Task: estimate the rev-vdW-DF2//r2SCAN+rVV10 result for Mo(CO)6 adsorbed on a full inhibitor layer of benzotriazole (bound by benzotriazole + OH* → C6H4N3* + H2O; 2.1 per nm²), less one molecule per cell, on amorphous SiO₂ with 4.1 OH/nm² (1.45 nm² cell) (remark: not checked against measurements; one patch of a glass that a learned potential made; the reference layer relaxed to a lower form; the slab has a lower form).
Answer: adsorption energy for molecular (undissociated) adsorption, negative if favourable -0.50 eV

Task: estimate the rev-vdW-DF2//r2SCAN+rVV10 result for MoCl5 adsorbed on a full inhibitor layer of iodoethane (bound by EtI → C2H4* + I* + ½ H2; 2.7 per nm²) on W(110) (clean surface) (1.48 nm² cell) (remark: not checked against measurements; it binds more strongly between the inhibitors; the adsorbed precursor is ionized, so this holds only at about one per cell).
Answer: adsorption energy for molecular (undissociated) adsorption, negative if favourable -1.37 eV